Within HSE06@PBE, ZnSn<sub>2</sub>GeO<sub>4</sub> in Cm (+2.4% biaxial strain parallel to (100)) is found to have a computed E<sub>gap</sub> of 2.1 eV.
Within DFT (PBE), Hf2ZrTi2N5 in Imm2 (-0.8% biaxial strain in the (100) plane) is found to have a computed E<sub>gap</sub> of 0.0 eV.
Within RPBE, Mo<sub>2</sub>CoNiP<sub>2</sub> in P-62m is found to have a computed E<sub>gap</sub> of 0.0 eV.
GaAl<sub>2</sub>As<sub>3</sub> in I-4m2 (-1% strain applied along the [001] axis) was studied in TASK, where its computed E<sub>gap</sub> equals 2.3 eV.
Hg<sub>4</sub>SSe<sub>2</sub>Te in P3m1 (lattice parameters set to Cd<sub>4</sub>SSe<sub>2</sub>Te values) was studied in r2SCAN meta-GGA, where its computed E<sub>gap</sub> equals 0.0 eV.
Within DFT-LDA, K<sub>2</sub>Se<sub>3</sub> (potassium triselenide) in Pnma (lattice parameters set to K<sub>2</sub>Te<sub>3</sub> values) is found to have a computed E<sub>gap</sub> of 0.8 eV.
Within r2SCAN meta-GGA, La<sub>2</sub>AlLuO<sub>6</sub> in Pm is found to have a computed E<sub>gap</sub> of 3.8 eV.
Within DFT (PBE), Cs3Rb3O2Br2 in Fmmm (+1.5% biaxial strain in the (001) plane) is found to have a computed E<sub>gap</sub> of 0.2 eV.